Calculated properties

According to r²SCAN, Ba2Pt5Cu5 [Pmmm] has a reflectance at 450 nm of 56 %, a reflectance at 550 nm of 58 %, a reflectance at 633 nm of 59 % and a reflectance at 650 nm of 58 %.